Simulation summary

Formula	Case	Functional	Remark	Result
the reaction MoH2(Cp)* → MoH2* + (Cp)* on Mo(111)	-	rev-vdW-DF2	this method missed its lab check	activation barrier relative to the adsorbed reactant 0.86 eV
Si3H8* → SiH3SiHSiH3* + H* on the Si-terminated C54-TiSi2(111) surface	-	RPBE//rev-vdW-DF2	it probably has a faster way to split; the reactant is unbound in this method, so this means little; the top lies below the separated reactants or products	activation barrier relative to the adsorbed reactant -0.18 eV
the reaction NH* → H* + N* on Ru(0001) precovered with 5.9 NH per nm²	1.02 nm² cell	rev-vdW-DF2	this method missed its lab check on clean surfaces' barriers	activation barrier relative to the adsorbed reactant 1.23 eV; ETS − E(separately adsorbed products) 1.36 eV; ETS(covered) − ETS(clean), both relative to the gas phase 0.59 eV
CH3OH(ads) → CH2OH(ads) + H(ads) on NiSi(111) with mixed Ni/Si termination	-	rev-vdW-DF2	this method missed its lab check	activation barrier relative to the adsorbed reactant 1.59 eV; transition-state energy relative to the gas-phase reactant 0.75 eV
the reaction SiHCH3* → SiCH3* + H* on Si-terminated Mo3Si(110)	-	rev-vdW-DF2	this method missed its lab check; the top lies below the separated reactants or products	activation barrier relative to the adsorbed reactant 0.19 eV
CH2CHC* → CH2* + CHC* step on the Si-terminated PtSi(011) surface, indexed with b < a < c	-	RPBE//rev-vdW-DF2	-	activation barrier relative to the adsorbed reactant 1.44 eV
NH3(ads) → NH2(ads) + H(ads) on CoAl(110) with mixed Al/Co termination	-	RPBE//rev-vdW-DF2	-	activation barrier relative to the adsorbed reactant 1.08 eV; transition-state energy relative to the gas-phase reactant 0.58 eV
the reaction Ir(cod)(Cp)* → Ir(cyclo[CCH2CH2CHCHCH2CH2CH])(Cp)* + H* on Ir(111)	cod: 1,5-cyclooctadiene	optB88-vdW//rev-vdW-DF2	the same calculation in rev-vdW-DF2 missed its lab check	activation barrier relative to the adsorbed reactant 0.62 eV; transition-state energy relative to the gas-phase reactant -0.67 eV